According to r²SCAN, HfVMo₂N₄ (P3m1) (biaxially strained by +1% in the (0001) plane) (remark: doubtful: the average over energy may be far from the value at the Fermi level itself, and can even change the other way) has a density of states within about 0.2 eV of the Fermi level of 0.458 states/eV per atom. At the MS0 level, Ni₄ZnGaN₂ (P6̄m2) shows a density of states within about 0.2 eV of the Fermi level of 0.595 states/eV per atom. At the r²SCAN-L level, Nb6MoPd (Cmmm) (at 6 GPa) shows a density of states within about 0.2 eV of the Fermi level of 0.779 states/eV per atom. At the PBEsol level, Co2Ge (P-62m) shows a density of states within about 0.2 eV of the Fermi level of 1.392 states/eV per atom, a spin polarisation near the Fermi level of -66.05 % and a largest spin moment on one atom of 1.038 μB. According to LDA, CuPtNi₂Al₂ (Amm2) (uniaxial strain ∥ [001]: +1.6%) has a density of states within about 0.2 eV of the Fermi level of 0.439 states/eV per atom. At the PBEsol level, Gd₃FeIn (Pm3̄m) shows a density of states within about 0.2 eV of the Fermi level of 0.857 states/eV per atom, a spin polarisation near the Fermi level of 5.09 % and a largest spin moment on one atom of 6.801 μB. At the HSE06 level, Pd₄Si (P4/nmm) shows a density of states within about 0.2 eV of the Fermi level of 0.251 states/eV per atom. According to r²SCAN+D3(BJ), HfSTe (Aem2) (+4.5% shear strain between [001] and [010]) has a density of states within about 0.2 eV of the Fermi level of 0.151 states/eV per atom, an energy relative to the unstrained cell of 7.354 meV/atom and a shear stress of 1.923 GPa.